C on O's site near the interface of amorphous Al2O3 on β-Ga2O3(-201), 0.8 Å into the β-Ga2O3 from interface 1
functional: HSE06
remark: one site in one model; one charge is only metastable; includes a wider rearrangement of the stack; this method missed its lab check
transition level above valence band of β-Ga2O3 (+4/+3): 4.24 eV

an O vacancy with added F near the interface of amorphous SiO2 on β-Ga2O3(-201), 1.0 Å into the β-Ga2O3 from interface 1
functional: r2SCAN
remark: one site in one model; one charge is only metastable; the same calculation in HSE06 missed its lab check
transition level above valence band of β-Ga2O3 (+1/0): 3.17 eV
transition level above valence band of β-Ga2O3 (0/-1): 3.58 eV